At the optB88-vdW level, WO3 (P-421m) (remark: doubtful) shows a mean electron effective mass of 0.35 electron masses. Measurements on WO3 (P21/c) find an electron mass of 0.9 m_e (298 K, approximate value).
According to PBEsol, LuSbO3 (R3m) has a mean electron effective mass of 0.66 electron masses.
At the PBEsol+D3 level, NOClF4 (I4cm) (at 1 GPa) shows a mean electron effective mass of 2.30 electron masses.
According to HSE06, Mg3Cd2ZnTe6 (P-4m2) has a mean electron effective mass of 0.15 electron masses.
According to r2SCAN, YScSe2O6F2 (Pm) (+1.6% biaxial strain in the (010) plane) (remark: doubtful) has a mean electron effective mass of 2.11 electron masses.
According to r2SCAN, B-type Y$_2$O$_3$ (at 20 GPa) (remark: doubtful) has a mean electron effective mass of 1.36 electron masses.
According to PBEsol, orthorhombic BiNbO$_4$ (Cmc2$_1$) (+1.5% biaxial strain in the (001) plane) has a mean electron effective mass of 0.81 electron masses.
At the rVV10 level, triclinic C$_4$H$_4$GaI$_3$N$_2$ (P$\bar{1}$) (+1.6% biaxial strain in the (001) plane) (remark: doubtful: the result may have an error that comes from the set-up or the analysis) shows a mean electron effective mass of 3.52 electron masses.
At the r2SCAN level, triclinic Al$_3$GaN$_3$P (P1) shows a mean electron effective mass of 0.26 electron masses.
At the r2SCAN level, rhombohedral BaLaNO (R3m) (-0.8% biaxial strain in the (0001) plane) shows a mean electron effective mass of 0.63 electron masses.
At the r2SCAN level, C6H22Br4N2Sn (P-1) (at 4 GPa) shows a mean electron effective mass of 1.11 electron masses.
At the AK13 level, B-Ta$_2$O$_5$ (C2/c) (-4.5% uniaxial strain along [100], other dimensions held) shows a mean electron effective mass of 1.58 electron masses.
At the rev-vdW-DF2 level, orthorhombic CN$_6$O (Pnma) (+1.5% biaxial strain in the (001) plane) (remark: doubtful) shows a mean electron effective mass of 3.29 electron masses.
At the LAK level, rhombohedral PbHg$_2$MgTe$_4$ (R3m) shows a mean electron effective mass of 0.10 electron masses.
According to PBEsol, monoclinic Ca$_3$WO$_6$ (P2$_1$/c) has a mean electron effective mass of 1.09 electron masses.
According to HISS, thiourea (CH4N2S) phase VI (Pnma) (at 3 GPa) (remark: doubtful: the result may have an error that comes from the set-up or the analysis) has a mean electron effective mass of 1.64 electron masses.
At the SG4 level, monoclinic Na$_6$AsPS$_8$ (Pm) (-1% uniaxial strain along [001]) (remark: doubtful) shows a mean electron effective mass of 1.96 electron masses.
At the r2SCAN level, trigonal In$_2$AlPAs$_2$ (P3m1) (at 3 GPa) shows a mean electron effective mass of 0.09 electron masses.
According to PBEsol, trigonal AgCuBrI (P3m1) has a mean electron effective mass of 0.15 electron masses.
At the WC level, Pb2Hf2ZrO8 (C2/m) (at 15 GPa) (remark: doubtful) shows a mean electron effective mass of 1.09 electron masses.
According to HSE06+D3, trigonal ZrSnPtS$_6$ (P3m1) has a mean electron effective mass of 0.60 electron masses.
According to rev-vdW-DF2, monoclinic BiSe$_2$ (C2/m) (remark: doubtful) has a mean electron effective mass of 0.20 electron masses.
According to PBEsol+D3(BJ), monoclinic Ga$_2$AlP$_3$ (Cm) (-1% biaxial strain in the (010) plane) (remark: doubtful) has a mean electron effective mass of 0.29 electron masses.
According to LDA, monoclinic Ag$_3$InP$_2$O$_8$ (C2/m) (-1.5% biaxial strain in the (001) plane) has a mean electron effective mass of 0.44 electron masses.